First-principles data

Formula; Case; Method; Remark; Infrared intensity per cell for polarization perpendicular to the surface [km/mol]
amorphous SiO2 slab bearing 4.1 OH per square nanometer of surface; "band of the antisymmetric Si-O stretch of O bonded to C and Si (mixed with the O-C stretch of CH3 bonded to O; one mode per cell) at the reacting site after the step O-H* + SiPh(OMe)3 → O-SiPh(OMe)2* + MeOH, 1.5 nm² per periodic cell"; r²SCAN+rVV10; "not checked against measurements; one small patch, and a learned potential made the glass; the product may have lower forms"; 30